Computed values

Formula; Space group; System; Functional; E_vac − EF [eV]
Sc3AgIn2; P-3m1; (10-10) surface, 4.3 Å film; r²SCAN+rVV10; 3.61
ordered Hf₀.₅Ti₀.₅Te₂; P2/m; two-dimensional crystal, 2-layer slab; optB86b-vdW; 5.04